Computed values

As on the Te site in HfTaSe3Te (space group P3m1, no. 156) (1 out of 4) was studied in rev-vdW-DF2 (remark: doubtful: it includes the strain energy of another functional's geometry), where its substitutional energy equals 0.33 eV.
Within mBEEF, VMoSb4 (space group Cm, no. 8) is found to have a DOS near EF (about ±0.4 eV) of 0.491 states/eV per atom.
Within DFT-HSE06, Sn substituting for In (site 2 of 2) in Rh4NiZnIn2 (space group P4/mmm) (25% Sn) is found to have a DOS near EF (about ±0.4 eV) of 0.224 states/eV per atom, a spin polarization near the Fermi level of -22.42 %, a net magnetic moment of the simulation cell (spin only) of 4.014 μB and a largest single-site spin moment (m_max) of 1.387 μB.
Within DFT-r2SCAN, a neutral Al vacancy (site 1 of 3) in Ga4Al3P4As3 (space group R3m) (42-atom cell) is found to have an average outward breathing displacement of the defect's nearest neighbours of -0.081 Å and a largest displacement of a host atom of 0.108 Å.